Computed values

formula  space group  method  result
CuPtO₂  Pmmm, no. 47  DFT-r2SCAN  calculated E_gap 0.00 eV
LaNiZn3  Cmcm  DFT-r2SCAN  cell volume per atom 18.1 Å³/atom
RbIn₂PuBr₆  P1, no. 1  r2SCAN+rVV10  magnetization M 0.00 μB per atom
Y₆IrI₁₀  P1̄, no. 2  r2SCAN+rVV10  electron density-of-states effective mass 5.5 m_0; effective density of states for electrons at T = 300 K 3.2e+20 cm⁻³; energy separation to the next conduction band of the same spin 0.61 eV; separation between Ec↑ and Ec↓ 0.64 eV; hole mass 1.8 m_0; hole density-of-states effective mass 2.5 m_0